First-principles data

BiCu3O2(SeO3)2I [Pmmn], at 300 K by r2SCAN+rVV10 => ω at 50% κ_ph accumulation 39 cm⁻¹, ω at 90% κ_ph accumulation 207 cm⁻¹
Ag2MgSnTe4 [I-42m, tetragonal] by r2SCAN+rVV10 => formation enthalpy -0.3 eV/atom
BaErCuS3 [Cmcm, orthorhombic] by r2SCAN+SOC => intrinsic Seebeck coefficient at 900 K -421 uV/K
Cu3CrS4 [P-43m, cubic] by r²SCAN => V/N 19 Å³ per atom